We ran the study of doping limits (r²SCAN+rVV10, against HSE06's band edges) on Cu2CdGeTe3S (Cm) and found that its upper limit of the Fermi level under n-type doping, measured down from the CBM is 0.315 eV and its E_pin(p-type) − E_VBM is -0.14 eV.

When the (1110) ordered ZnSe0.2S0.8 surface (I-4m2) is calculated with r²SCAN+rVV10, the χ (semilocal DFT) is 3.72 eV and the ionisation energy I at the semilocal level is 6.18 eV.

We ran DD-RSH-CAM with spin-orbit coupling on ordered MgTe0.75S0.25 (Pmm2) and found that its calculated VBM–CBM gap is 3.20 eV.

When Lu5C2Cl9 (P-1) is calculated with r²SCAN, the formation energy from the elements is -2.00 eV per atom.